Task: estimate the DD-PBE0 on HSE06 geometries result for B on C's site next to P on Si's site in 4H-SiC (P63mc) (4H polytype, charge +1, spin 1/2, on the quasi-cubic site of C and the quasi-cubic site of Si, about C1 symmetry, nucleus: Si with 3 C at 1.88 to 1.90 Å and 1 B at 1.95 Å, 1.95 Å from the atom with the most spin).
Answer: site spin magnetisation (Voronoi-cell integration) 0.002 electrons

Q: What does r2SCAN on HSE06 geometries give for Mg_Hf-C_O in baddeleyite-type hafnia (charge +1, spin 1/2, on the O site with 3 Hf at a mean 2.08 Å, about C1 symmetry, nucleus: C with 2 O at 1.41 to 1.43 Å, 1 Mg at 2.16 Å and 2 Hf at 2.40 to 2.66 Å, part of the defect and with the most spin)?
A: The site spin magnetisation (Voronoi-cell integration) is 0.594 electrons.